Computed values

r2SCAN+rVV10 gives CuCo₂Se₃ (copper cobalt selenide) in P3̄m1, #164 a net moment of 0.00 μB/atom.